With r²SCAN+rVV10, we obtain for skutterudite KCo$_{4}$Sb$_{12}$ a density of 7.61 g/cm³, an energy above competing phases of 2 meV/atom, a cohesive energy of 3.37 eV/atom and a states at Fermi level of 0.20 per eV per atom.
With r²SCAN+rVV10, we obtain for orthorhombic Sr$_{3}$Pd$_{4}$Sb$_{4}$ [Immm, no. 71] an elongation of the equilibrium shape of 1.14, a flatness of the equilibrium shape of 1.02, a share of the equilibrium shape on its main form of face of 24 %, a mean surface energy of the equilibrium shape of 0.904 J/m², a formation energy of a 5 nm particle of -0.744 eV per atom and a sphericity of the equilibrium shape of 0.95.
With r2SCAN, we obtain for the (10-12) surface of CoAs [P63/mmc] a surface energy of 1.22 J/m2.
Calculations on monoclinic ordered In$_{0.25}$Al$_{0.75}$N [Cm, no. 8] with r2SCAN yield a formation energy of -1.17 eV/atom.